First-principles data

1. monoclinic Na₂Ga₂SSe₃ [No. 5]: SevenNet-0 (machine-learned potential) formation energy per atom -0.88 eV per atom
2. Pb2Si3C3 [Pm]: MS-B86bl formation energy per atom 0.37 eV per atom
3. tetragonal RuRhNiAl₃ [No. 99]: PBEsol formation energy per atom -0.82 eV per atom
4. orthorhombic Nb₅W [No. 65]: PET-OMat-S (machine-learned potential) formation energy per atom 0.00 eV per atom
5. monoclinic Pd₈SnGe [No. 12]: optB86b-vdW (remark: doubtful: it includes the strain energy of another functional's geometry) formation energy per atom -0.25 eV per atom
6. monoclinic BaLaF₅ [No. 15]: WC (remark: doubtful: it includes the strain energy of another functional's geometry) formation energy per atom -4.01 eV per atom
7. rhombohedral Sn₅C₃ [No. 160]: PET-OMAD-S (machine-learned potential) formation energy per atom 0.61 eV per atom
8. orthorhombic Hf₆Mn₃Ni₂Ir [No. 71]: r2SCAN formation energy per atom -0.32 eV per atom
9. monoclinic Mg₅NbO₆ [No. 12]: vdW-DF2 (remark: doubtful: a missing or small moment may come from starting with too little spin, or none) formation energy per atom -2.68 eV per atom
10. orthorhombic KRb₃Cl₄F₄ [No. 38]: WC (remark: doubtful: it includes the strain energy of another functional's geometry) formation energy per atom -1.85 eV per atom
11. Cd4MnSe2Te3 [Imm2]: PBEsol (remark: not the ground state) formation energy per atom -0.35 eV per atom
12. trigonal Sn₂Se₃ (tin sesquiselenide) [No. 164]: HSE06 (remark: doubtful: it includes the strain energy of another functional's geometry) formation energy per atom -0.32 eV per atom
13. triclinic SbP₃O₄F₄ [No. 1]: rev-vdW-DF2 (remark: doubtful: it includes the strain energy of another functional's geometry) formation energy per atom -1.97 eV per atom
14. monoclinic Y₆AlGaSe₄ [No. 12]: HSE06 formation energy per atom -1.56 eV per atom
15. orthorhombic MgAlInS₄ [No. 16]: r²SCAN+D3(BJ) formation energy per atom -1.26 eV per atom
16. monoclinic BaHfSiO₅ [No. 15]: OFR2 formation energy per atom -3.25 eV per atom
17. Au5In [P-62m]: r2SCAN formation energy per atom -0.10 eV per atom
18. tetragonal CaPt₂Ge₂ [No. 139]: r²SCAN-L formation energy per atom -0.71 eV per atom
19. orthorhombic Al₂SSe₂ [No. 44]: rev-vdW-DF2 formation energy per atom -0.97 eV per atom
20. monoclinic InGa₃As₄ [No. 6]: SG4 formation energy per atom -0.22 eV per atom
21. orthorhombic LaZn₂GaAl [No. 44]: PBEsol formation energy per atom -0.49 eV per atom
22. Al5Bi3Se3 [Pmm2]: MS1 formation energy per atom -0.35 eV per atom
23. cubic Li₂CdIn [No. 216]: r2SCAN formation energy per atom -0.34 eV per atom
24. trigonal BaPtBiO₆ [No. 149]: PBEsol formation energy per atom -1.27 eV per atom